gaseous Sn(hmds)2, name: bis(bis(trimethylsilyl)amido)tin; ωB97X-D3(BJ); ZPE 12.565 eV
gaseous ZrCl(OMe)⁻, doublet, anion of: chloro(methoxo)zirconium; ωB97X-D3(BJ); ZPE 1.137 eV; lowest normal-mode frequency (harmonic) 32 cm⁻¹; max. harmonic vib. freq. 3030 cm⁻¹